Calculated properties

clean Si(001)-2×1, strained by +3.0% in its plane, reaction P (adatom) + Si (top layer) → P (top layer) + Si (adatom) (an adatom's exchange into the top layer), 2.51 nm² cell; HSE06-D3(BJ)//r2SCAN+rVV10 (remark: not checked against measurements; a bare dimer is flat rather than buckled in some state; a structure isn't fully relaxed; its electronic state is in doubt; on this stretched face a flat dimer may be lower); energy barrier 1.05 eV; Ea,rev 1.33 eV
C [Fd-3m], Mg_i, charge +2, defect conc. 1E20 cm-3, w/o free-carrier scattering; PBEsol (partly with r2SCAN force constants) + T-matrix and Boltzmann transport (remark: the same calculation in r2SCAN missed its lab check on dopants that give free carriers; from a small supercell, whose images affect the defect strongly); lattice thermal conductivity κL at room temperature for a boundary mean free path of 20 nm 55.1 W/m·K; lattice thermal conductivity κL at room temperature for a boundary mean free path of 100 nm 124 W/m·K; lattice thermal conductivity κL at room temperature for a boundary mean free path of 1000 nm 231 W/m·K
α-cristobalite SiO2(101) with 4.9 Q³ silanols/nm², surface O atom (bonded to Si; accepting an H bond from N, accepting 2 H bonds from O; level with the adsorbate-free surface's top heavy atom) beside reacted HNEt2 (turned into C4H12N (with H from the slab, with no bond to the surface)), surface concentration Γ = 0.61 nm⁻²; r2SCAN ΔSCF on r2SCAN+rVV10 geometries (remark: its lab check passed, but had no case like this; other products may be lower); O 1s BE (vs. E_vac of the adsorbate-free surface, one-point calibration to experiment) 535.74 eV; O 1s CLS relative to the substrate component -2.24 eV; initial-state part of BE(O 1s) − BE(substrate O 1s) -1.68 eV; final-state component of the O 1s CLS (referenced to the substrate line) -0.56 eV
the reaction Rh(Me-amd)(CO)2(g) → Rh(s) + 1/2 CH3NC(CH3)NCH2(g) + HCN(g) + 2 CO(g) + CH4(g), Me-amd: N,N'-dimethylacetamidinate; ωB97M(2) with measured sublimation enthalpies (remark: the same calculation in ωB97M-V missed its lab check); 298 K reaction enthalpy 1.62 eV
interstitial molecular O2 in low-density amorphous InGaZnO4 (ρ = 5.24 g/cm³), averaged over sites neighbouring voids; HSE06 (remark: a learned potential made the glass; not checked against measurements, and a related check on crystals missed); Ec − ε(0/2-) 0.34 eV; Ec − ε(0/-) 0.28 eV; Ec − ε(-/2-) 0.36 eV
fluorinated monoclinic HfO2(-111) with a surface F density of 18.3 × 10¹⁴ cm⁻², Mo atom (bonded to 6 C) of intact adsorbed Mo(CO)6, surface concentration Γ = 0.76 nm⁻²; r2SCAN+rVV10 (remark: the surface is metastable, as it has a lower form; a bond of the surface opens); shortest Mo–C bond length 1.99 Å; maximum Mo–C bond length 2.08 Å; height above the topmost non-hydrogen atom of the adsorbate-free surface 2.8 Å
gas-phase dissociative electron attachment e⁻ + n-C3F7 → CF3CF2CF⁻ + F, parent molecule: heptafluoropropyl radical; PBE0-D3(BJ)//ωB97X-D3(BJ) (remark: not checked against measurements); 0 K thermochemical limit for the reaction 2.88 eV
bare α-Al2O3(0001), O atom (in CHO2; bonded to C; accepting an H bond from O) of reacted HCOOH (split into CHO2 (on Al) and H (on O)), coverage 0.73 per nm²; r2SCAN+rVV10 (remark: other products may be lower); bond distance R(O–C) 1.23 Å; d(H···A) of the H-bond accepted from O 1.53 Å; height above the topmost non-hydrogen atom of the adsorbate-free surface 2.3 Å